First-principles data

compound	symmetry	case	theory	remark	result
baddeleyite-type HfO2	-	tungsten in an interstitial position (W_{i}), charge -1, spin 1/2, about C1 symmetry, nucleus: Hf with 7 O at 2.04 to 2.23 Å, 5.24 Å from the atom with the most spin	HSE	-	spin density integrated over the atom's Voronoi cell 0.009 electrons; net p-electron spin within the atom's projector augmented-wave sphere 0.001 electrons; d contribution to the site's PAW-sphere spin magnetisation 0.009 electrons
Al(C2H5)I adsorbed on Al-terminated Al3Ta(110)	-	-	rev-vdW-DF2	-	Bader net charge Q_ads -0.28 e; work function shift on adsorption at 1 adsorbate per 1.4 nm² 0.08 eV; highest harmonic wavenumber of the adsorbate 2981 cm^-1
Bi5HfLa3	P63/mcm	r2SCAN-optimized geometry	GGA-PBEsol	without dispersion, so weakly bound layers or chains may lie too far apart	ballistic conductance per unit area across the (0001) plane 0.273 ×10¹⁵ S/m²; ballistic conductance per unit area across the (10-10) plane 0.106 ×10¹⁵ S/m²; ballistic conductance per unit area across the (11-20) plane 0.107 ×10¹⁵ S/m²; ballistic conductance per unit area across the (10-11) plane 0.238 ×10¹⁵ S/m²
gas-phase reaction TiCp2Me2 + H2O → TiCp2Me(OH) + CH4	-	-	transition-state theory on CCSD(T)//PBE0-D3(BJ)	not checked against measurements; the barrier from the reactants' complex may be much higher	log10(k′/s⁻¹), with k′ the pseudo-first-order rate constant at 100 Pa co-reactant and 200 °C -7.3; log10(k′/s⁻¹), with k′ the pseudo-first-order rate constant at 100 Pa co-reactant and 300 °C -5.8; log10(k′/s⁻¹), with k′ the pseudo-first-order rate constant at 100 Pa co-reactant and 400 °C -4.6